- Hf3FeRh2 (space group P4/mmm), +2.4% biaxial strain in the (001) plane: MS2 theoretical electronic band gap 0.00 eV
- MgNiAg4Si2S8 (space group Amm2): PET-OMat-S (machine-learned potential) (remark: without LO-TO splitting) highest Γ-point phonon frequency 478 1/cm
- Cu2SrO2 (space group #141), (001) biaxial strain, ε∥ = +2%, ε⊥ = 0: r2SCAN mean nearest-neighbour (NN) spacing 1.973 Å, shortest bond length from Sr to its first coordination sphere 2.477 Å, maximum distance from Sr to its first-shell neighbors 2.783 Å
- Ag6Si2O7 (silver pyrosilicate) (space group #13), -1.5% strain applied along the [010] axis: r2SCAN0 onset of the high-absorption region (α ≥ 10/μm) 3.706 eV, power reflection coefficient at 589 nm 12.69 %, real refractive index (589 nm) 2.107, extinction coefficient at 589 nm 0.000, real refractive index (193 nm) 2.116, extinction coefficient at 193 nm 0.713
- ordered Hg0.6Cd0.4S (space group #166): PET-OMat-S (machine-learned potential) ΔHf -0.17 eV/atom
- ZnCo2W (space group #123): HSE06 mean atomic volume 12.1 Å³/atom
- Ag2TaHf5 (space group #115), +2.4% strain applied along the [001] axis: r2SCAN electronic density of states near the Fermi level (within about 0.2 eV) 0.869 states/eV per atom, E_strain 7.751 meV/atom, σ_uniaxial (tensile > 0) 5.113 GPa
- Pt6PdFe5 (space group #71): PBEsol ΔHf -0.19 eV/atom
- Ni (nickel), (110) plane strained biaxially by +1.5%: PBEsol+SOC electronic density of states near the Fermi level (within about 0.2 eV) 1.707 states/eV per atom, largest on-site spin moment 0.618 μ_B, largest absolute orbital contribution to an atom's magnetic moment 0.046 μ_B [experiment: unstrained Ni (fcc, Fm-3m): ordered moment 0.6 μB (for Ni, 0 K, neutron diffraction)]
- NiPt4CrP (space group #123): PBEsol ρ 15.50 g cm⁻³, mean nearest-neighbour (NN) spacing 2.496 Å, lattice parameter a 3.864 Å, c-axis length 6.615 Å, mean distance between the nickel site and the 12 closest atoms 2.688 Å
- Al6Te7Se (space group Pm), at 0.5 GPa: BEEF-vdW (remark: doubtful: the average over energy may be far from the value at the Fermi level itself, and can even change the other way) electronic density of states near the Fermi level (within about 0.4 eV) 0.198 states/eV per atom
- AlIr6Li5 (space group #71): r2SCAN electronic density of states near the Fermi level (within about 0.4 eV) 0.820 states/eV per atom
- Sn6CuPt (space group #148): PBEsol electronic density of states near the Fermi level (within about 0.2 eV) 0.414 states/eV per atom
- VNi2AgS4 (space group #111): N12 (remark: doubtful: it includes the strain energy of another functional's geometry) ΔHf -0.50 eV/atom
- Ni6Co3Mn5 (space group #8): PBEsol (remark: doubtful) ρ 9.268 g cm⁻³, mean nearest-neighbour (NN) spacing 2.393 Å, lattice parameter a 20.40 Å, lattice parameter b 2.440 Å, c-axis length 5.799 Å, β (conventional cell) 93.91 degrees
- CSi4 (space group Imm2), +4.5% biaxial strain in the (001) plane: r2SCAN maximum distance from C to its first-shell neighbors 2.089 Å, strain component in the direction normal to (001) -3.204 %
- Sn2BO3Br (space group #150), in the Pb2BO3Br lattice: AM05 single-crystal elastic constant C33 26.72 GPa, single-crystal elastic constant C44 6.97 GPa, isotropic Poisson ratio (VRH) 0.287, isotropic aggregate VP 3.003 km/s, polycrystalline transverse sound velocity 1.643 km/s, Debye temperature (elastic) 197.4 K
- PbHgS2 (space group Amm2), at 4 GPa: r2SCAN electronic density of states near the Fermi level (within about 0.2 eV) 0.215 states/eV per atom, Fermi-surface average of vF 5.182 10⁵ m/s
- HgAgF5 (space group #71): SCAN+rVV10 electronic density of states near the Fermi level (within about 0.2 eV) 0.380 states/eV per atom
- MoWO5 (space group #51): PBEsol ΔHf -2.00 eV/atom
- GaAu2Mn (space group #225): r2SCAN magnetic moment 1.06 μB per atom
- Al2In2PAs3 (space group #65), under an applied pressure of 8 GPa: mBEEF electronic density of states near the Fermi level (within about 0.2 eV) 0.400 states/eV per atom
- RTP (TiRbPO5), under an applied pressure of 5 GPa: r2SCAN lowest zone-center optical phonon frequency (negative if imaginary) 48.11 1/cm
- CuAg2Li3 (space group #38), (001) plane strained biaxially by -1%: r2SCAN+rVV10 mean atomic volume 14.8 Å³/atom